{"compound": "Au9Cd3SnPb2", "space_group": "No. 146", "method": "MACE-MPA-0 (machine-learned potential)", "remark": "doubtful: the cell and its end members may not have kept one structure", "formation energy referenced to the P3m1 phases of Au3CdPb and Au3CdSn [meV per atom]": -1.642}